glassy Te-Ge-S (32 at.% Ge and 18 at.% S, balance Te)
functional: r2SCAN+rVV10
remark: a learned potential made the glass
mass per unit volume: 4.850 g/cm^3
elastic modulus (E): 22.382 GPa
average CN: 2.657
avg. bond length: 2.554 Å
ΔE_form: -0.023 eV per atom